Calculated properties

HSE06 run on Ga dangling bond (backed by three N) after Cl addition, near the SiO2/GaN(1-100) interface, 0.6 Å from interface 1 on the GaN side (remark: one site in one model; a metastable level; a lower structure may be missing; the passivant also bonds to other atoms; its depth differs with its charge; this method missed its lab check) finished: trap energy ET − EV for the +2/+1 transition, with respect to the GaN valence band = 0.24 eV
HSE06 run on O interstitial near where Al2SiO5 meets the (0001) face of GaN, 3.1 Å into the amorphous Al2SiO5 from interface 2, the N face, (000-1), of GaN against Al2SiO5, bonded to 1 Al + 1 O at charge +1, bonded to 1 Al + 1 Si at charge -2 (remark: one site in one model; this method missed its lab check) finished: trap energy ET − EV for the +1/0 transition, with respect to the GaN valence band = 0.29 eV, E_CBM(GaN) − ε(+1/0) = 2.93 eV, trap energy ET − EV for the +1/0 transition, with respect to the a-Al2SiO5 valence band = 1.19 eV, (+1/0) charge transition level below the CBM of amorphous Al2SiO5 = 4.53 eV
r²SCAN run on near-interface O vacancy in Al2O3/GaN(0001), interface 1, GaN (0001) (Ga face)/amorphous Al2O3, d = 2.7 Å into the Al2O3 (remark: one site in one model; one charge is only metastable; a nearby site is lower; a lower state of another sort isn't counted; the carrier is trapped on other atoms nearby; the same calculation in HSE06 missed its lab check) finished: trap energy ET − EV for the +1/0 transition, with respect to the GaN valence band = 2.42 eV
TASK run on N vacancy with added H near the interface of Si3N4 on the polar faces of GaN, interface 2, GaN (000-1) (N face)/amorphous Si3N4, d = 1.4 Å into the Si3N4 (remark: one site in one model; one charge is only metastable; the passivant doesn't stay bonded at the defect; its depth differs with its charge; the same calculation in HSE06 missed its lab check) finished: trap energy ET − EV for the +2/+1 transition, with respect to the GaN valence band = 4.07 eV
HSE06 run on interstitial O near the interface of HfO2 on GaN(0001), 3.3 Å into the GaN from interface 1, the Ga face, (0001), of GaN against HfO2, bonded to 4 Ga at charge +2, bonded to 2 Ga + 1 N at charge 0 (remark: one site in one model; includes a wider rearrangement of the stack; the defect moves or rebonds away from this site; this method missed its lab check) finished: trap energy ET − EV for the +2/+1 transition, with respect to the GaN valence band = 1.41 eV, E_CBM(GaN) − ε(+2/+1) = 1.80 eV, trap energy ET − EV for the +2/+1 transition, with respect to the a-HfO2 valence band = 2.49 eV, (+2/+1) charge transition level below the CBM of amorphous HfO2 = 3.06 eV, trap energy ET − EV for the +1/0 transition, with respect to the GaN valence band = 1.46 eV, E_CBM(GaN) − ε(+1/0) = 1.75 eV
TASK run on an Al vacancy near the interface of pseudomorphic Al0.25Ga0.75N on GaN(0001), 6.1 Å into the Al0.25Ga0.75N from interface 2, the N face, (000-1), of GaN against Al0.25Ga0.75N, at a site bonded to 4 N (remark: one site in one model; the same calculation in HSE06 missed its lab check) finished: trap energy ET − EV for the 0/-1 transition, with respect to the GaN valence band = 0.85 eV, trap energy ET − EV for the -1/-2 transition, with respect to the GaN valence band = 1.26 eV